When a Ga atom (bonded to 4 O; 3.02 Å from the defect) at interstitial H (charge -1; as H on metal; nearest metals Zn at 1.7 Å, Ga at 1.8 Å, Ga at 3.0 Å, Zn at 3.3 Å and Ga at 3.3 Å) in InGaZnO4 quenched into the amorphous state at 3 K ps⁻¹ is calculated with LAK on r2SCAN geometries (remark: such values missed their lab check; a learned potential made the glass; usually not the lowest form at this charge; includes a lasting rearrangement of the glass), the gallium-71 quadrupolar coupling C_Q is 19.5 MHz.
When the reaction PH2(tBu) → PH(tBu)* + H* (opening one of the surface's Si-O bonds; PH2(tBu) = (tert-butyl)phosphine) on a-SiO2 in the dried state (surface concentration of free OH: 1.4/nm²) with Si sites that are strained and exposed (surface cell area 1.45 nm²) is calculated with optB88-vdW//r2SCAN+rVV10 (remark: not checked against measurements; one patch of a glass that a learned potential made; the slab has a lower form), the ΔE, separated reactants → adsorbed products is -0.86 eV.